First-principles data

HSE06 hybrid DFT run on ZnCN2 (space group P42/mmc) finished: static k value = 8
r2SCAN meta-GGA run on Ba2CeTiO6 (space group C2/m) finished: static k value = 82
r2SCAN+rVV10 run on Al2As4CdSi (space group I-42m, tetragonal) finished: static k value = 12
r2SCAN+rVV10 run on Br3Cl2Li3O4 (space group P2, monoclinic) finished: static k value = 6
r2SCAN meta-GGA run on AsCs2LiO4 (space group Cmc21, orthorhombic) finished: static k value = 8
r2SCAN meta-GGA run on F6K3Tb (space group R3, rhombohedral) finished: static k value = 6
r2SCAN+rVV10 run on copper cadmium germanium sulfide (Cu2CdGeS4) (space group Pc, monoclinic) finished: static k value = 10
r2SCAN+rVV10 run on BaCaCdSb2 (space group Cmc21) finished: static k value = 18
r2SCAN meta-GGA run on BCl3H4Li4 (space group P31c, trigonal) finished: static k value = 6
HSE06 hybrid DFT run on tetragonal YOCl (space group P4/nmm) finished: static k value = 18
r2SCAN+D4 run on mercury(II) metavanadate (HgV2O6) (space group C2/m, monoclinic) finished: static k value = 18
r2SCAN+rVV10 run on NaMgPO4 (space group Pnma) finished: static k value = 6
r2SCAN meta-GGA run on Al2Be2S5 (space group P1, triclinic) finished: static k value = 7
r2SCAN+rVV10 run on skutterudite Sn3Ir2Te3 (space group R-3) finished: static k value = 22
r2SCAN+rVV10 run on AgBiBr6Na2 (space group R3, rhombohedral) finished: static k value = 10
r2SCAN+rVV10 run on CsBi5Te8 (space group C2/m) finished: static k value = 50
r2SCAN meta-GGA run on CsCl-type potassium fluoride finished: static k value = 8; vs experiment: KF (NaCl type, Fm-3m): static permittivity = 5.5 (infrared reflectivity oscillator fit)
r2SCAN meta-GGA run on Mg2N3Nb (space group Cm, monoclinic) finished: static k value = 43
HSE06 hybrid DFT run on Bi3Cl4LaO4 (space group Amm2, orthorhombic) finished: static k value = 43
r2SCAN+rVV10 run on ScI3Cl2 (space group C2/c) finished: static k value = 9
r2SCAN+rVV10 run on KMg4As3 (space group P4/mmm) finished: static k value = 15
r2SCAN+rVV10 run on Pb2Ru(CN)6 (space group P-3) finished: static k value = 11
r2SCAN+rVV10 run on gallium oxide (Ga2O3) (space group Cmc21, orthorhombic) finished: static k value = 7; vs experiment: Ga2O3 (C2/m): static permittivity = 10 (approximate)
r2SCAN+rVV10 run on lead iodide (PbI2) (space group P21/c, monoclinic) finished: static k value = 26; vs experiment: PbI2 (P-3m1): static permittivity = 20.8 (at 0.5-1 MHz)
r2SCAN meta-GGA run on β2-F6Na2Th finished: static k value = 14
r2SCAN meta-GGA run on Os3RuSi4 (space group R3, rhombohedral) finished: static k value = 36
r2SCAN meta-GGA run on BBaNdO4 (space group Amm2, orthorhombic) finished: static k value = 19
HSE06 hybrid DFT run on B4CaHgO8 (space group P-1, triclinic) finished: static k value = 6
r2SCAN+rVV10 run on thallium tetrachloroaurate (TlAuCl4) (space group P-1, triclinic) finished: static k value = 10
r2SCAN+rVV10 run on strontium sulfate (SrSO4) (space group P21/c, monoclinic) finished: static k value = 7; vs experiment: SrSO4 (Pnma): static permittivity = 11.3 (at 400 MHz)
r2SCAN+rVV10 run on AgTe2Tl3 (space group P21/c, monoclinic) finished: static k value = 35
r2SCAN+rVV10 run on Ni3Rb2Se4 (space group Fmmm, orthorhombic) finished: static k value = 9